r2SCAN run on Al-terminated CsCl-type NiAl(100) with one adsorbed C atom per cell, 131 Å² surface cell (remark: not checked against measurements) finished: fraction of reflected electrons with conserved in-plane wavevector = 0.64, probability of electron reflection into another band = 0.06
r2SCAN run on hcp Ru (10-11) facet carrying one F adatom per cell, terminated with the top layer 0.34 Å above the second layer, surface cell area 105 Å² (remark: not checked against measurements) finished: fraction of reflected electrons with conserved in-plane wavevector = 0.83, probability of electron reflection into another band = 0.56